First-principles data

## Mg2CuAl [P4mm], (110)-oriented surface, 4.2 Å thin film
DFT (PBEsol) results
density of states within about 0.2 eV of the Fermi energy: 0.586 states/eV per atom